Calculations on Cl on the O site (Cl_O) (site 2 of 8) in Nb3MgO8 [Cm] (12.5% Cl) with DFT (PBEsol) yield a density of states within about 0.4 eV of the Fermi level of 0.366 states/eV per atom.
Calculations on a free-standing 2D crystal of InSbGeTe4 [R3m] (1 layer) with r2SCAN+rVV10 yield a cleavage energy of 0.33 J/m2.